[EAM (force field)] Ti4CuNi [P4/mmm, tetragonal] (remark: doubtful: it relaxed to a cell whose proportions differ from the given one's by over 8%): elastic modulus C44 = 78.98 GPa, ν (Hill average) = 0.353, vL (polycrystal) = 5.413 km/s, polycrystalline transverse sound velocity = 2.577 km/s, ΘD (elastic) = 345.9 K